Calculations on a free-standing [100] NW (diameter 1.32 nm) of Au (space group Fm3̄m, cubic) (32 atoms per repeat, 300 K, current along the wire) with r2SCAN (remark: not checked against measurements) yield a ballistic conductance of 13.7 G₀, a ballistic conductance per cross-sectional area of 0.778 ×10¹⁵ S/m², a ratio to the bulk's ballistic conductance per area of 0.897 and a ratio to the bulk's conductivity (at the same constant relaxation time) of 0.698.

Calculations on a free-standing [100] NW (diameter 0.62 nm) of TaAs (space group I4₁md, tetragonal) (6 atoms per repeat, as Ta3As3, 300 K, current along the wire) with PBEsol + non-self-consistent spin-orbit coupling on rescaled r²SCAN geometries (remark: not checked against measurements) yield a ballistic conductance of 4.72 G₀, a ballistic conductance per cross-sectional area of 1.22 ×10¹⁵ S/m², a ratio to the bulk's ballistic conductance per area of 37.0 and a ratio to the bulk's conductivity (at the same constant relaxation time) of 48.0.

With r2SCAN, we obtain for a free-standing 1.5 nm diameter [110] nanowire of PtAl (space group P213) (84 atoms per repeat, as Al42Pt42, 300 K, current along the wire) (remark: not checked against measurements; magnetic here, unlike the bulk, perhaps spuriously; functionals differ widely on its moments; the k-mesh may miscount a channel) a ballistic conductance of 4.50 G₀, a ballistic conductance per cross-sectional area of 0.197 ×10¹⁵ S/m², a ratio to the bulk's ballistic conductance per area of 1.01, a ratio to the bulk's conductivity (at the same constant relaxation time) of 0.426 and a share of the ballistic conductance in the majority spin channel of 51 %.

With PBEsol + non-self-consistent spin-orbit coupling on rescaled r²SCAN geometries, we obtain for a free-standing [0001] NW (diameter 0.73 nm) of Os (space group P6₃/mmc, hexagonal) (13 atoms per repeat, 300 K, current along the wire) (remark: not checked against measurements; functionals differ widely on its moments) a ballistic conductance of 6.45 G₀, a ballistic conductance per cross-sectional area of 1.19 ×10¹⁵ S/m², a ratio to the bulk's ballistic conductance per area of 0.854 and a ratio to the bulk's conductivity (at the same constant relaxation time) of 0.248.

With RPBE on rescaled PBEsol geometries, we obtain for a free-standing [100] NW (diameter 0.45 nm) of CoAl (space group Pm3̄m, cubic) (4 atoms per repeat, as Al2Co2, 300 K, current along the wire) (remark: not checked against measurements) a ballistic conductance (Fermi level shifted by -0.2 eV) of 3.36 G₀, a ballistic conductance (Fermi level shifted by -0.1 eV) of 3.06 G₀, a ballistic conductance (Fermi level shifted by +0.1 eV) of 2.65 G₀ and a ballistic conductance (Fermi level shifted by +0.2 eV) of 3.32 G₀.

With PBEsol on rescaled r²SCAN geometries, we obtain for a free-standing 0.59 nm diameter [111] nanowire of Al (space group Fm-3m) (12 atoms per repeat, 300 K, current along the wire) (remark: not checked against measurements; partly reconstructed from the ideal cut) a ballistic conductance (Fermi level shifted by -0.2 eV) of 0.969 G₀, a ballistic conductance (Fermi level shifted by -0.1 eV) of 0.0931 G₀, a ballistic conductance (Fermi level shifted by +0.1 eV) of 0.172 G₀ and a ballistic conductance (Fermi level shifted by +0.2 eV) of 1.75 G₀.

Calculations on a free-standing 0.43 nm diameter [100] nanowire of RhSi (space group Pnma) (6 atoms per repeat, as Rh3Si3, 300 K, current along the wire) with r2SCAN (remark: not checked against measurements; partly reconstructed from the ideal cut) yield a ballistic conductance of 1.00 G₀, a ballistic conductance per cross-sectional area of 0.524 ×10¹⁵ S/m², a ratio to the bulk's ballistic conductance per area of 4.48 and a ratio to the bulk's conductivity (at the same constant relaxation time) of 10.1.

With RPBE on rescaled PBEsol geometries, we obtain for a free-standing 0.98 nm diameter [110] nanowire of Pt (space group Fm-3m) (14 atoms per repeat, 300 K, current along the wire) (remark: not checked against measurements) a ballistic conductance (Fermi level shifted by -0.2 eV) of 15.1 G₀, a ballistic conductance (Fermi level shifted by -0.1 eV) of 13.1 G₀, a ballistic conductance (Fermi level shifted by +0.1 eV) of 12.9 G₀ and a ballistic conductance (Fermi level shifted by +0.2 eV) of 12.5 G₀.

With RPBE on rescaled r²SCAN geometries, we obtain for a free-standing [110] NW (diameter 1.29 nm) of NbAs (space group I4₁md, tetragonal) (36 atoms per repeat, as Nb18As18, 300 K, current along the wire) (remark: not checked against measurements; partly reconstructed from the ideal cut; the k-mesh may miscount a channel) a ballistic conductance (Fermi level shifted by -0.2 eV) of 5.70 G₀, a ballistic conductance (Fermi level shifted by -0.1 eV) of 5.83 G₀, a ballistic conductance (Fermi level shifted by +0.1 eV) of 4.11 G₀ and a ballistic conductance (Fermi level shifted by +0.2 eV) of 3.91 G₀.

Calculations on a free-standing [100] NW (diameter 0.59 nm) of Co (space group Fm3̄m, cubic) (9 atoms per repeat, 300 K, current along the wire) with RPBE on rescaled PBEsol geometries (remark: not checked against measurements) yield a ballistic conductance of 5.82 G₀, a ballistic conductance per cross-sectional area of 1.59 ×10¹⁵ S/m², a ratio to the bulk's ballistic conductance per area of 0.967, a ratio to the bulk's conductivity (at the same constant relaxation time) of 0.943 and a share of the ballistic conductance in the majority spin channel of 48 %.

Calculations on a free-standing 0.6 nm diameter [110] nanowire of TiAl (space group P4/mmm) (indices of the four-atom cell, 5 atoms per repeat, as Al3Ti2, 300 K, current along the wire) with RPBE on rescaled r²SCAN geometries (remark: not checked against measurements) yield a ballistic conductance of 2.99 G₀, a ballistic conductance per cross-sectional area of 0.794 ×10¹⁵ S/m², a ratio to the bulk's ballistic conductance per area of 0.942, a ratio to the bulk's conductivity (at the same constant relaxation time) of 0.852 and a share of the ballistic conductance in the majority spin channel of 28 %.

Calculations on a free-standing [110] NW (diameter 0.78 nm) of Al₃Sc (space group Pm3̄m, cubic) (16 atoms per repeat, as Al12Sc4, 300 K, current along the wire) with r2SCAN (remark: not checked against measurements; magnetic here, unlike the bulk, perhaps spuriously; functionals differ widely on its moments; its moments gain little, and may vanish with more k-points) yield a ballistic conductance of 3.80 G₀, a ballistic conductance per cross-sectional area of 0.624 ×10¹⁵ S/m², a ratio to the bulk's ballistic conductance per area of 1.09, a ratio to the bulk's conductivity (at the same constant relaxation time) of 0.692 and a share of the ballistic conductance in the majority spin channel of 65 %.

Calculations on a free-standing 1.07 nm diameter [111] nanowire of NiAl (space group Pm-3m) (38 atoms per repeat, as Al19Ni19, 300 K, current along the wire) with r2SCAN (remark: not checked against measurements) yield a ballistic conductance (Fermi level shifted by -0.2 eV) of 8.87 G₀, a ballistic conductance (Fermi level shifted by -0.1 eV) of 11.3 G₀, a ballistic conductance (Fermi level shifted by +0.1 eV) of 8.87 G₀ and a ballistic conductance (Fermi level shifted by +0.2 eV) of 11.1 G₀.

Calculations on a free-standing [100] NW (diameter 0.85 nm) of CoSi₂ (space group Fm3̄m, cubic) (24 atoms per repeat, as Co8Si16, 300 K, current along the wire) with PBEsol on rescaled r²SCAN geometries (remark: not checked against measurements; functionals differ widely on its moments) yield a ballistic conductance (Fermi level shifted by -0.2 eV) of 5.16 G₀, a ballistic conductance (Fermi level shifted by -0.1 eV) of 2.87 G₀, a ballistic conductance (Fermi level shifted by +0.1 eV) of 2.45 G₀ and a ballistic conductance (Fermi level shifted by +0.2 eV) of 2.80 G₀.

Calculations on a free-standing [111] NW (diameter 0.86 nm) of W (space group Im3̄m, cubic) (10 atoms per repeat, 300 K, current along the wire) with PBEsol + non-self-consistent spin-orbit coupling on rescaled r²SCAN geometries (remark: not checked against measurements) yield a ballistic conductance (Fermi level shifted by -0.2 eV) of 9.14 G₀, a ballistic conductance (Fermi level shifted by -0.1 eV) of 9.67 G₀, a ballistic conductance (Fermi level shifted by +0.1 eV) of 11.3 G₀ and a ballistic conductance (Fermi level shifted by +0.2 eV) of 11.4 G₀.

Calculations on a free-standing [100] NW (diameter 0.8 nm) of MoSi₂ (space group I4/mmm, tetragonal) (12 atoms per repeat, as Mo4Si8, 300 K, current along the wire) with PBEsol on rescaled r²SCAN geometries (remark: not checked against measurements) yield a ballistic conductance of 3.32 G₀, a ballistic conductance per cross-sectional area of 0.517 ×10¹⁵ S/m², a ratio to the bulk's ballistic conductance per area of 4.39 and a ratio to the bulk's conductivity (at the same constant relaxation time) of 1.72.

Calculations on a free-standing [111] NW (diameter 1.33 nm) of RuAl (space group Pm3̄m, cubic) (54 atoms per repeat, as Al27Ru27, 300 K, current along the wire) with PBEsol on rescaled r²SCAN geometries (remark: not checked against measurements; functionals differ widely on its moments; the k-mesh may miscount a channel) yield a ballistic conductance of 10.3 G₀, a ballistic conductance per cross-sectional area of 0.577 ×10¹⁵ S/m², a ratio to the bulk's ballistic conductance per area of 0.414 and a ratio to the bulk's conductivity (at the same constant relaxation time) of 0.138.

Calculations on a free-standing [110] NW (diameter 1.48 nm) of CuAl₂ (space group I4/mcm, tetragonal) (102 atoms per repeat, as Al68Cu34, 300 K, current along the wire) with r2SCAN (remark: not checked against measurements; the k-mesh may miscount a channel) yield a ballistic conductance of 11.5 G₀, a ballistic conductance per cross-sectional area of 0.518 ×10¹⁵ S/m², a ratio to the bulk's ballistic conductance per area of 0.592 and a ratio to the bulk's conductivity (at the same constant relaxation time) of 0.234.

Calculations on a free-standing [110] NW (diameter 1.24 nm) of Ir (space group Fm3̄m, cubic) (23 atoms per repeat, 300 K, current along the wire) with PBEsol on rescaled r²SCAN geometries (remark: not checked against measurements; functionals differ widely on its moments; its moments gain little, and may vanish with more k-points) yield a ballistic conductance (Fermi level shifted by -0.2 eV) of 25.5 G₀, a ballistic conductance (Fermi level shifted by -0.1 eV) of 25.7 G₀, a ballistic conductance (Fermi level shifted by +0.1 eV) of 26.2 G₀ and a ballistic conductance (Fermi level shifted by +0.2 eV) of 25.6 G₀.

With PBEsol on rescaled r²SCAN geometries, we obtain for a free-standing 0.8 nm diameter [110] nanowire of RhAl (space group Pm-3m) (16 atoms per repeat, as Al8Rh8, 300 K, current along the wire) (remark: not checked against measurements; very sensitive to the Fermi level) a ballistic conductance of 3.39 G₀, a ballistic conductance per cross-sectional area of 0.526 ×10¹⁵ S/m², a ratio to the bulk's ballistic conductance per area of 1.24 and a ratio to the bulk's conductivity (at the same constant relaxation time) of 0.936.

With r2SCAN, we obtain for a free-standing [100] NW (diameter 0.6 nm) of TaP (space group I4₁md, tetragonal) (6 atoms per repeat, as Ta3P3, 300 K, current along the wire) (remark: not checked against measurements) a ballistic conductance (Fermi level shifted by -0.2 eV) of 5.00 G₀, a ballistic conductance (Fermi level shifted by -0.1 eV) of 5.00 G₀, a ballistic conductance (Fermi level shifted by +0.1 eV) of 4.99 G₀ and a ballistic conductance (Fermi level shifted by +0.2 eV) of 4.82 G₀.

With PBEsol on rescaled r²SCAN geometries, we obtain for a free-standing [21̄1̄0] NW (diameter 1.58 nm) of MoP (space group P6̄m2, hexagonal) (44 atoms per repeat, as Mo22P22, 300 K, current along the wire) (remark: not checked against measurements; functionals differ widely on its moments; the k-mesh may miscount a channel) a ballistic conductance (Fermi level shifted by -0.2 eV) of 9.83 G₀, a ballistic conductance (Fermi level shifted by -0.1 eV) of 9.86 G₀, a ballistic conductance (Fermi level shifted by +0.1 eV) of 12.5 G₀ and a ballistic conductance (Fermi level shifted by +0.2 eV) of 10.3 G₀.

Calculations on a free-standing [100] NW (diameter 0.83 nm) of IrAl (space group Pm3̄m, cubic) (12 atoms per repeat, as Al6Ir6, 300 K, current along the wire) with PBEsol on rescaled r²SCAN geometries (remark: not checked against measurements) yield a ballistic conductance of 6.96 G₀, a ballistic conductance per cross-sectional area of 1.00 ×10¹⁵ S/m², a ratio to the bulk's ballistic conductance per area of 2.93 and a ratio to the bulk's conductivity (at the same constant relaxation time) of 2.52.

Calculations on a free-standing [100] NW (diameter 0.44 nm) of Mo (space group Im3̄m, cubic) (3 atoms per repeat, 300 K, current along the wire) with PBEsol on rescaled r²SCAN geometries (remark: not checked against measurements; partly reconstructed from the ideal cut) yield a ballistic conductance of 1.66 G₀, a ballistic conductance per cross-sectional area of 0.878 ×10¹⁵ S/m², a ratio to the bulk's ballistic conductance per area of 0.669, a ratio to the bulk's conductivity (at the same constant relaxation time) of 0.238 and a share of the ballistic conductance in the majority spin channel of 48 %.